DFT results

Cu2CdSiSe4(001) slab in I-42m, terminated by a half-occupied layer of Cu, with 2 Se beneath, from the bulk band edges by r²SCAN => ionization potential (IP) 4.82 eV
Y2AlCrO6(010) slab in P21/c, terminated by 2 O, with Y beneath, from the bulk band edges by r²SCAN+U => ionization potential (IP) 5.79 eV
monoclinic hafnium oxide in P21/c, Ba–S defect pair (BaHf–SO) by HSE (remark: Ba_Hf–S_O(+4) may not be converged) => metastable E(+4/+3) - E_VBM 2.35 eV, metastable E_CBM - E(+4/+3) 3.34 eV
ZrNI in Pmmn by HSE => theoretical band gap of the monolayer 2.30 eV
LaMnCuGe2(001) slab in I-4m2, terminated by a half-occupied layer of La, with Ge beneath by r²SCAN => vacuum work function 2.20 eV
LuB2C2(001) slab in P4/mbm, B2C2-terminated, with Lu beneath by r²SCAN => vacuum work function 5.45 eV
Nb2O5 (niobium pentoxide) in P1, C-on-O substitution (CO), position 1a, x/a = 0.44, y/b = 0.32, z/c = 0.56 by HSE => E(+2/+1) - E_VBM 1.34 eV, E_CBM - E(+2/+1) 1.71 eV, E(-1/-2) - E_VBM 1.73 eV, E_CBM - E(-1/-2) 1.32 eV
La3Ni(100) slab in Pnma, terminated by 2 La, with Ni beneath by r²SCAN => vacuum work function 2.84 eV
MgCdTe2 in I-42d, Te vacancy, in the growth that favours it most by r²SCAN+rVV10 with HSE06 band edges (remark: further charges may be stable) => defect formation energy at mid-gap 2.15 eV
Ga5As3Se3 in Pmm2, C-on-As substitution (CAs), Wyckoff position 1c at (0.5, 0, 0.25), growth conditions giving the defect its lowest formation energy by r²SCAN+rVV10 with HSE06 band edges => formation energy at the VBM for charge state 0 2.19 eV, formation energy at the VBM for charge state -1 2.27 eV
CaBrCl (calcium bromide chloride) in P21/m by r²SCAN+rVV10 => area-normalized exfoliation energy 9.4 meV/Å^2, energy cost per atom of exfoliating a layer 47 meV atom⁻¹, exfoliation energy relative to a lower-energy bulk stacking 9.6 meV/Å^2, depth of the monolayer valence band maximum below the vacuum level 8.09 eV
Sr2FePtO6 in P21/c by r²SCAN => atomic volume 12.1 Å^3/atom
AgZn2InS4 in I-42m, Zn on Ag's site by r²SCAN with HSE06 band edges => E(+1/0) - E_VBM 2.15 eV, donor ionization energy (+1/0) 0.03 eV
CaAlO(BO3) in Ccc2, Ce-on-Ca substitution (CeCa) by r²SCAN with HSE06 band edges (remark: further charges may be stable) => 300 K emission peak width (FWHM) for capture of a CBM electron by the +2 charge state 0.76 eV
Cu3Ga3Te4Se2 in C2, neutral Se vacancy, site 2a at 0 0.25 0, Se-rich by r²SCAN+rVV10 => ΔE_f 2.81 eV
perovskite potassium magnesium fluoride in Pm-3m, K-on-Mg antisite (KMg) by r²SCAN with HSE06 band edges (remark: further charges may be stable) => 300 K emission peak width (FWHM) for capture of a CBM electron by the 0 charge state 1.08 eV
Sc2HfN2(10-11) slab in R-3m, Sc-terminated, with N and Hf beneath by r²SCAN => vertical relaxation of surface scandium (negative towards the centre of the slab) -0.10 Å
CsAlBr4 (cesium tetrabromoaluminate) in Pnma, (100) face, Br-terminated, with Cs beneath, from the bulk band edges by r²SCAN+rVV10 => electron affinity (EA) 1.68 eV
Gd2Cu2Cd(100) slab in P4/mbm, terminated by a half-occupied layer of Cd, with Cu beneath by r²SCAN => surface energy σ 1.30 J m⁻²
W5Si3-type Cr5Si3(110) slab, terminated by a half-occupied layer of Si, with 2 Cr beneath by r²SCAN => isotropic surface stress f (tensile positive) 1.8 N/m
FeSnRuO6 in P42nm by r²SCAN => shortest Ru–O distance 1.94 Å, shortest Fe–O distance 1.99 Å, shortest Sn–O distance 2.04 Å
Sn2TeSe6 in C2/m, interstitial H by r²SCAN+rVV10 with HSE06 band edges => E(+1/0) - E_VBM 0.58 eV, donor ionization energy (+1/0) 0.01 eV
DyZnPO(0001) slab in R-3m, Zn-terminated, with P beneath by r²SCAN => vertical relaxation of surface zinc (negative towards the centre of the slab) -0.25 Å
Eu2GeB2O8(001) slab in Pbcn, B-terminated, with a half-occupied layer of Ge, 2 O and O beneath by r²SCAN => energy of occupied surface states above the valence band maximum 0.13 eV, isotropic surface stress f (tensile positive) -1.2 N/m
BaAg2SiS4(010) slab in I222, terminated by 2 S, with BaAg2Si beneath, from the bulk band edges by r²SCAN => electron affinity (EA) 3.62 eV
beta-Ga2O3 in C2/m, C on O's site next to Mg on Ga's site by HSE (remark: the host may rearrange around C_O–Mg_Ga(+1)) => total magnetization for charge state q = +1 0 μB
Mg3Ta6O11(0001) slab in P-3m1, Mg-terminated, with 3 O beneath, from the bulk band edges by HSE => electron affinity (EA) 2.39 eV
La2Ti2O7 in Cmc21, (100) surface, ending in La2Ti2O7 over La2Ti2O7, from the bulk band edges by r²SCAN => ionization potential (IP) 5.50 eV
Ba2Pd(PO4)2 in C2/m, (001) surface, ending in O over O and Ba, from the bulk band edges by r²SCAN => electron affinity (EA) 3.39 eV
Mg3CdTe4 in P-43m, Li-on-Mg substitution (LiMg), under the most favorable growth conditions for the defect by r²SCAN+rVV10 with HSE06 band edges => defect formation energy at mid-gap 0.24 eV
Pt2SbTe in R3m by r²SCAN+rVV10 => layer strain upon isolation from the bulk 0.6 %, basal spacing of the crystal 6.62 Å, closest atomic contact between neighboring layers 3.50 Å
Mg3SeS2 in Immm, vanadium-on-Mg substitution, Wyckoff position 4i (0, 0, 0.33) by HSE => E(+1/0) - E_VBM 0.97 eV, donor ionization energy (+1/0) 2.25 eV